Ba5O2Sb2 (space group Cc) by DD-r2SCANH with spin-orbit coupling => bandgap difference (lowest direct − fundamental, DD-r2SCANH) 0.06 eV
Bi2Mg2Sr (space group P-3m1) by the study of doping limits (r2SCAN, against HSE06's band edges) => n-type Fermi-level limit below EC -0.37 eV, Fermi-level limit for hole doping, measured upward from the top of the valence band -0.33 eV
GaNi6Te2 (space group I-4m2) by DFT (r2SCAN) => cell volume per atom 15.1 Å^3/atom
SeSn3 (space group Pmm2), (111) surface plane by RPBE => surface energy per unit area 0.21 J/m2
niobium dioxide (NbO2) (space group I41/a), no spin by DFT (r2SCAN) => mass density 5.90 g/cm^3, cohesive energy Ec 6.83 eV per atom [observed: NbO2 (tetragonal, I41/a): density 5.9 g/cm³ (theoretical density), cohesive energy 6.9272 eV per atom (0 K)]
lead(II) sulfite (PbSO3) (space group Pnma) by DFT (r2SCAN) => net magnetization 0.00 Bohr magnetons per atom
MgNi2Sb (space group Fm-3m), (110) surface by RPBE => RPBE adsorption energy of N 0.35 eV
ABBF (NH4Be2(BO3)F2) (space group R3) by r2SCAN+rVV10 => mass density 2.06 g/cm^3, energy above the lowest-energy combination of other phases -14 meV atom⁻¹, cohesive energy Ec 5.03 eV per atom
Ag3In2 (space group P-3m1) by DFT (r2SCAN) => ΔHf 0.05 eV per atom
Ga2N4Sr3 (space group Pnna) by an estimate of Ce³⁺'s light (r2SCAN+U ΔSCF and a learned potential's force constants, scaled to measurement) => predicted energy of the 5d–4f luminescence of Ce³⁺ 2.11 eV
calcium titanium oxide (CaTiO3) (space group R3c) by hybrid DFT (HSE06) => computed smallest direct gap 4.49 eV [observed: CaTiO3 (orthorhombic perovskite, Pnma): smallest direct gap 3.5 eV (Gamma-Gamma, approximate)]
Ga4Se3S (space group P63mc) by HSE06+D3 => net magnetization 0.00 Bohr magnetons per atom
CaZrBi (space group P4/nmm) by r2SCAN+rVV10 => G-modulus 36 GPa, modulus of elasticity 89 GPa
Ca2Cu2Si (space group C2/c) by DFT (r2SCAN) => mass density 4.02 g/cm^3, energy above the lowest-energy combination of other phases 26 meV atom⁻¹, cohesive energy Ec 3.65 eV per atom, total DOS at the Fermi energy 0.24 per eV per atom
Ag3Al8Cu4Te16Tl (space group P1), no spin by HSEsol => computed band gap 1.54 eV
O56Ti7V16Zr (space group R-3) by DFT (r2SCAN) => cell volume per atom 15.5 Å^3/atom
Sc3HfSi8 (space group Pmm2), (112) surface by DFT (r2SCAN) => surface energy per unit area 1.47 J/m2
OsReTi2 (space group Fm-3m), (331) surface plane by r2SCAN+rVV10 => work function φ 4.42 eV
LuMn15Sb16Sr8 (space group Cm) by r2SCAN+rVV10 => mass density 5.39 g/cm^3, energy above the lowest-energy combination of other phases 30 meV atom⁻¹, cohesive energy Ec 3.59 eV per atom, total DOS at the Fermi energy 0.28 per eV per atom
MgZr4N5 (space group I4/m) by r2SCAN+rVV10 => mass density 6.52 g/cm^3, energy above the lowest-energy combination of other phases 13 meV atom⁻¹, cohesive energy Ec 6.87 eV per atom, total DOS at the Fermi energy 0.20 per eV per atom
CdS3Zn2 (space group Cmc21) by hybrid DFT (HSE06) => computed smallest direct gap 2.95 eV, computed electronic band gap Eg with SOC included 2.93 eV
EuLu2O4 (space group Pnma) by DFT (r2SCAN) => equilibrium crystal shape (ECS) elongation 1.09, flatness of the equilibrium crystal shape 1.07, surface area fraction of the dominant form on the equilibrium crystal shape 27 %, average surface energy of the equilibrium crystal shape 1.255 J/m2, formation energy of a 5 nm nanoparticle -3.483 eV per atom
Pd13Al2 (space group C2/m), (010) surface by DFT (r2SCAN) => surface energy per unit area 1.71 J/m2
CK2LuO7P (space group P21/m) by DFT (r2SCAN) => ΔHf -2.55 eV per atom
CdHgO2 (space group C2/m), (11-1) surface plane by band alignment (HSE06, as a correction to r2SCAN+rVV10) => HSE06 driving force for photocatalytic H₂ evolution at pH 7 0.04 eV, band-edge overpotential for oxygen evolution χ(O₂) at pH 7 (HSE06) 0.70 eV, lower of the HER and OER driving forces at pH 7 for the most stable facet (HSE06) 0.04 eV
BeZn7In8P8S8 (space group P1) by hybrid DFT (HSE06) => cell volume per atom 22.7 Å^3/atom
half-Heusler NiSbTi, (111) surface plane by DFT (r2SCAN) => surface energy per unit area 1.17 J/m2
RbInTe2 (space group I4/mcm), temperature: 300, doping: 20 by a constant relaxation time in r2SCAN with spin-orbit coupling => CRTA Seebeck coefficient α at an n-type carrier density of 10²⁰ cm⁻³ and 300 K -76 μV K⁻¹, constant-relaxation-time thermoelectric power for 10²⁰ holes/cm³ at 300 K 144 μV K⁻¹
La5Si2Bi2 (space group Cmce) by r2SCAN+rVV10 => cell volume per atom 30.9 Å^3/atom
Bi7GaGe8Te20 (space group P3m1) by DFT-LDA => mass density 7.48 g/cm^3, energy above the lowest-energy combination of other phases 20 meV atom⁻¹
InIrO4 (space group Cmmm) by DFT (PBEsol) => max. atomic moment 0.46 μB, net magnetization 0.00 T, absolute spin polarisation at the Fermi level 0.00 %, E(lowest non-FM order) − E(FM) -33 meV per magnetic atom
F16GeMn24O32Si7 (space group Cm) by r2SCAN+U => bulk elastic modulus 116 GPa